Calculated properties

When S trapped at a vacancy in Co (space group Fm-3m) (ferromagnetic, S next to 12 Co, including the vacancy's formation, S taken from H2S with release of H2) is calculated with r2SCAN on rescaled RPBE geometries (remark: not checked against measurements; it has a very soft mode at the vacancy, so its vibrations are rough; this functional tends to overestimate metals' moments), the solution energy (with zero-point energy from RPBE) is 1.26 eV.

When the etch step *Ga + *OH + HF(g) → *Ga-F + H2O(g) (HF turning OH into H2O; once the site has reacted with 1 HF) on clean β-Ga2O3(010) surface (cell area 1.37 nm²) is calculated with transition-state theory on rev-vdW-DF2//r2SCAN+rVV10 (remark: not checked against measurements; the products lie above the transition state; the surface is metastable, as it has a lower form), the log10 of the rate of crossing the barrier in s⁻¹ (from the gas at 1 Torr, per free site, 250 °C) is 4.9 and the log10 of the rate of crossing the barrier in s⁻¹ (from the gas at 1 Torr, per free site, 600 °C) is 3.9.

When a single Bi adatom on Mg(0001) is calculated with PBEsol (remark: the same calculation in r2SCAN+rVV10 missed its lab check on metal adatoms), the adsorption energy from the free atom (negative if bound) is -3.113 eV.

We ran LAK on r2SCAN geometries on an O atom (bonded to 2 Ga; 3.45 Å from the defect) at an O vacancy with one H 3.9 Å away (charge -1; as H on metal; the missing O was bonded to 1 In, 2 Ga and 1 Zn; the metals nearest to the vacant site are Zn at 1.5 Å, Ga at 1.8 Å, Ga at 2.1 Å, Zn at 2.6 Å and In at 3.6 Å) in amorphous indium gallium zinc oxide with an atomic ratio of In:Ga:Zn = 2:3:1 (remark: such values missed their lab check; a learned potential made the glass; metals trap two of the electrons, and in HSE06 such forms are almost never as stable as charge +1) and found that its quadrupole coupling C_Q of ¹⁷O is -4.76 MHz.